## bare monoclinic HfO2(001), O atom (bonded to H and C, and to Hf of the surface; donating an H bond to O) of intact adsorbed hexafluoroacetylacetone (enol), coverage 0.95 per nm²
r²SCAN ΔSCF on r²SCAN+rVV10 geometries results
remark: not checked against measurements; the surface is metastable, as it has a lower form; at best metastable, as a reacted form is lower; a bond of the surface opens
core-level O 1s binding-energy shift (relative to O bonded to H and C in gaseous Hhfac): -1.97 eV
initial-state part of the O 1s shift (relative to O bonded to H and C in gaseous Hhfac): -0.25 eV
final-state (screening) part of the O 1s shift (relative to O bonded to H and C in gaseous Hhfac): -1.72 eV

## α-cristobalite SiO<sub>2</sub>(101) surface with 4.9 single silanol groups per nm², C atom (in C8H17N2Ni; bonded to 3 H and C; 1.1 Å above the adsorbate-free surface's top heavy atom) of the adsorbed product of the step O-H* + Ni(iPr-amd)2 → O-Ni(iPr-amd)* + HiPr-amd (iPr-amd = N,N'-diisopropylacetamidinato), coverage 0.61 × 10¹⁴ cm⁻²
r²SCAN on r²SCAN+rVV10 geometries results
remark: the product may have lower forms
Bader charge of C (ground state): -0.02 e
Bader charge of C (with the core hole, counting its charge): -1.11 e
adsorbate's gain of Bader electrons with the core hole (which overstates the charge transfer): 0.07

## OH-terminated m-ZrO<sub>2</sub>(-111) (4.5 bridging OH nm⁻²), C atom (in C11H19O2; bonded to 4 C; one of 2 alike) of reacted 2,2,6,6-tetramethyl-3,5-heptanedione (enol) (split into C11H19O2 (on Zr) and H (on O)), coverage 0.56 × 10¹⁴ cm⁻²
r²SCAN ΔSCF on r²SCAN+rVV10 geometries results
remark: its lab check passed, but had no case like this; other products may be lower
core-level C 1s binding energy (from the vacuum level of the adsorbate-free surface, calibrated to one measured line): 290.15 eV

## silicon (Si), substitutional Ag, charge +1, spin 1, about Cs symmetry, nucleus: Si with 4 Si at 2.35 to 2.38 Å, 6.75 Å from the atom with the most spin, mean of 2 alike
PBEsol on HSE06 geometries results
remark: the ground state is unsure
net spin on the atom (in its Voronoi cell): 0.020 electrons